DFT results

Compound & Space group & Method & Average Bader charge of Fe [e] & Average Bader charge of Co [e] & Average Bader charge of Ga [e] & Average Bader charge of Si [e] \\
\hline
rhombohedral Fe2Co4GaSi & R-3m, No. 166 & DFT (r2SCAN) & 0.41 & -0.29 & 0.21 & 0.13 \\